Simulation summary

| crystal | system | functional | remark | average M–F_2c bond length on the negative polar face [Å] | average net Bader charge of F with 2 cation neighbors at the P− surface [e] | average M–O_2c bond length on the negative polar face [Å] | average net Bader charge of O with 2 cation neighbors at the P− surface [e] | average M–O_3c bond length on the negative polar face [Å] | average net Bader charge of O with 3 cation neighbors at the P− surface [e] |
|---|---|---|---|---|---|---|---|---|---|
| substrate-free Hf0.5Zr0.5O2 film with a thickness of 5 cation layers, cut parallel to the (111) plane of the polar Pca21 crystal | P ∥ c, alt. Hf/Zr planes, F⁻ ads. on (+) face, O swapped for F on (−) face, 1 each per 45 Å² | r2SCAN+rVV10 | not checked against measurements | 2.17 | -0.78 | 1.99 | -1.26 | 2.15 | -1.33 |